Crystal  Case  Method  Remark  Result
amorphous InGaZnO4 of low density (4.75 g/cm³)  O vacancy holding one H (charge 0; as H on metal; the missing O was bonded to 3 In; nearest metals In at 2.2 Å, In at 2.3 Å, In at 2.4 Å, Zn at 3.2 Å and In at 3.7 Å)  HSE06 on r2SCAN geometries  not checked against measurements; a learned potential made the glass; it may ionize in a larger cell; this form is never the stable one in HSE06  standard deviation of the complete electron paramagnetic resonance line shape from hyperfine coupling to indium, gallium and hydrogen nuclei 60.0 mT; root-mean-square width of the entire electron spin resonance spectrum arising from indium, gallium and hydrogen hyperfine interactions (neglecting the nucleus that broadens it most) 15.8 mT; spin participation ratio (as a fraction of a cell of about 170 atoms) 0.031
amorphous In-Ga-Zn-O (In:Ga:Zn = 1:1:2)  O vacancy holding one H (charge 0; as H on metal; the missing O was bonded to 2 Ga and 1 Zn; nearest metals Ga at 1.5 Å, Zn at 2.0 Å, In at 3.0 Å, Zn at 3.2 Å and Zn at 3.3 Å)  HSE06 on r2SCAN geometries  not checked against measurements; a learned potential made the glass; this form is never the stable one in HSE06  standard deviation of the complete electron paramagnetic resonance line shape from hyperfine coupling to indium, gallium and hydrogen nuclei 137.1 mT; root-mean-square width of the entire electron spin resonance spectrum arising from indium, gallium and hydrogen hyperfine interactions (neglecting the nucleus that broadens it most) 10.6 mT; spin participation ratio (as a fraction of a cell of about 160 atoms) 0.024
amorphous In-Ga-Zn-O (In:Ga:Zn = 5:1:6)  O vacancy holding one H (charge 0; with one electron trapped on metals)  r²SCAN  not checked against measurements; a learned potential made the glass; such forms are almost never the stable ones; most sites may ionize in a larger cell; some sites aren't minima in HSE06; some sites have a separate and much higher structure than the next lower charge's  average overall EPR linewidth (standard deviation) from In, Ga and H hyperfine interactions for 14 sites 278.0 mT; square root of the second central moment of the full In, Ga and H EPR hyperfine pattern, minimum over 14 sites 24.2 mT; highest root-mean-square width of the overall ESR hyperfine envelope from In, Ga and H nuclei among 14 sites 738.2 mT; 1σ variation in the total rms hyperfine broadening of the ESR spectrum by In, Ga and H nuclei over 14 sites 208.9 mT